First-principles data

| formula | system | method | remark | q(EF = E_VBM), In0.5Ga0.5As [e] | thermodynamically stable charge state at EF = E_CBM in In0.5Ga0.5As [e] |
|---|---|---|---|---|---|
| V_In near the interface of Al2O3 with cation-terminated In0.5Ga0.5As(001) | 3.3 Å into the In0.5Ga0.5As from interface 2, the lower cation-terminated (001) face of In0.5Ga0.5As against Al2O3, at a site bonded to 4 As | DFT-HSE06 | one site in one model; shallow levels aren't counted; the defect moves or rebonds away from this site; includes a wider rearrangement of the stack | 3 | -1 |